Calculated properties

Task: estimate the r²SCAN+rVV10 result for RbAg$_{3}$Te$_{2}$ [#2] (ISPIN = 1).
Answer: ρ 6.55 g/cm³ and cohesive energy per atom 3.01 eV atom⁻¹

Q: What does RPBE give for a (010)-oriented Ga$_{5}$P$_{3}$Te$_{3}$ surface [#25] (remark: relaxed again to a volume 8% larger than its try's)?
A: The RPBE ΔE$_{ads}$(*H) is -0.01 eV.

Task: estimate the r2SCAN result for VRu$_{3}$ [#194].
Answer: formation energy -0.12 eV atom⁻¹

Q: What does r2SCAN give for Ba4As3 [I-43d]?
A: The volume per atom is 35.5 Å^3/atom.

Task: estimate the RPBE result for a (11$\bar{2}$2)-oriented LuNi$_{4}$B surface [#191] (ISPIN = 1).
Answer: work function φ 4.02 eV

Task: estimate the r²SCAN+rVV10 result for AgCuIn2Te2Se2 [C2].
Answer: shear modulus of elasticity 17 GPa and E-modulus 46 GPa

Q: What does r2SCAN give for a (01$\bar{1}$1)-oriented Fe$_{2}$Ga$_{3}$ surface [#164]?
A: The work function φ is 4.55 eV.

Q: What does G₀W₀@r²SCAN give for Bi$_{2}$GeSe$_{4}$ [#160] (start: r²SCAN)?
A: The G0W0-corrected r2SCAN minimum direct band gap is 0.47 eV and the difference between the direct and fundamental band gaps (G0W0 from r2SCAN) is 0.03 eV.

Q: What does r2SCAN give for fluorpyromorphite (Pb$_{5}$(PO$_{4}$)$_{3}$F)?
A: The ρ is 7.08 g/cm³, the energy relative to competing phases is -13 meV per atom and the cohesive energy per atom is 4.94 eV atom⁻¹.

Q: What does r2SCAN give for In$_{4}$Se$_{5}$S [#12]?
A: The magnetic moment per atom is 0.00 μB per atom.

Task: estimate the r2SCAN result for ilmenite-type NiMnO$_{3}$.
Answer: formation energy -1.75 eV atom⁻¹

Q: What does PBEsol give for NdAuIn [P-62m]?
A: The shear modulus of elasticity is 29 GPa and the E-modulus is 79 GPa.